DFT results

Q: What does r2SCAN give for the 197Au Mössbauer spectrum of monoclinic Cu-Au-Al compound Cu5Au2Al2 (C2/m)?
A: The quadrupole splitting (Au) is -1.20 mm/s, the field gradient Vzz (Au) is -11.1 ×10²¹ V/m² and the field gradient's asymmetry (Au) is 0.32.

Task: estimate the r2SCAN result for the 193Ir Mössbauer spectrum of hexagonal Ac-Ir-Zn compound AcIrZn (P63/mmc).
Answer: quadrupole splitting (Ir) 2.99 mm/s, field gradient Vzz (Ir) 19.4 ×10²¹ V/m² and field gradient's asymmetry (Ir) 0.00

Task: estimate the r2SCAN result for the 197Au Mössbauer spectrum of orthorhombic Sr-Ca-Au-Zn compound SrCaAuZn (Amm2).
Answer: quadrupole splitting (Au) 2.40 mm/s, field gradient Vzz (Au) 22.6 ×10²¹ V/m² and field gradient's asymmetry (Au) 0.05

Task: estimate the r2SCAN result for the 193Ir Mössbauer spectrum of IrCu3 (P4/nmm).
Answer: quadrupole splitting (Ir) 0.10 mm/s, field gradient Vzz (Ir) 0.68 ×10²¹ V/m² and field gradient's asymmetry (Ir) 0.00

Task: estimate the r2SCAN+rVV10 result for the 197Au Mössbauer spectrum of orthorhombic FrAuNpSe3 (francium gold neptunium selenide) (Cmcm).
Answer: quadrupole splitting (Au) -1.00 mm/s, field gradient Vzz (Au) -9.46 ×10²¹ V/m² and field gradient's asymmetry (Au) 0.05

Task: estimate the r2SCAN result for the 197Au Mössbauer spectrum of tetragonal Ta-Au compound Ta3Au2 (I4/mmm).
Answer: quadrupole splitting (Au) -1.23 mm/s, field gradient Vzz (Au) -11.6 ×10²¹ V/m² and field gradient's asymmetry (Au) 0.00

Q: What does r2SCAN give for the 193Ir Mössbauer spectrum of monoclinic Sm2MgIrO6 (samarium magnesium iridium oxide) (P21/c)?
A: The quadrupole splitting (Ir) is -4.58 mm/s, the field gradient Vzz (Ir) is -29.5 ×10²¹ V/m² and the field gradient's asymmetry (Ir) is 0.23.

Q: What does r2SCAN give for the 197Au Mössbauer spectrum of Mn2Pd2Au (C2/m)?
A: The quadrupole splitting (Au) is -1.50 mm/s, the field gradient Vzz (Au) is -12.4 ×10²¹ V/m² and the field gradient's asymmetry (Au) is 0.96.

Q: What does r2SCAN give for the 197Au Mössbauer spectrum of Cu2AgAu2Al2 (C2/m)?
A: The quadrupole splitting (Au) is -0.80 mm/s, the field gradient Vzz (Au) is -6.62 ×10²¹ V/m² and the field gradient's asymmetry (Au) is 0.93.

Task: estimate the r2SCAN result for the 193Ir Mössbauer spectrum of rhombohedral Ba-Ir-Pd-In compound BaIrPd2In4 (R-3m).
Answer: quadrupole splitting (Ir) -0.31 mm/s, field gradient Vzz (Ir) -2.02 ×10²¹ V/m² and field gradient's asymmetry (Ir) 0.00

Q: What does r2SCAN give for the 193Ir Mössbauer spectrum of monoclinic Fe-Ir compound Fe3Ir2 (C2/m)?
A: The quadrupole splitting (Ir) is -0.94 mm/s, the field gradient Vzz (Ir) is -6.03 ×10²¹ V/m² and the field gradient's asymmetry (Ir) is 0.27.

Q: What does r2SCAN give for the 193Ir Mössbauer spectrum of cubic La-Mg-Ir compound La3Mg3Ir (Fd-3m)?
A: The quadrupole splitting (Ir) is 0.50 mm/s, the field gradient Vzz (Ir) is 3.27 ×10²¹ V/m² and the field gradient's asymmetry (Ir) is 0.00.